SrBiO2Br (space group Cmcm), (100) surface, 11.7 Å film by PBE → E_vac − E_CBM 4.45 eV
HfTiN(100) surface (space group Cmmm), 10.4 Å thick film by SevenNet-l3i5 (machine-learned potential) → specific surface energy 1.46 J m-2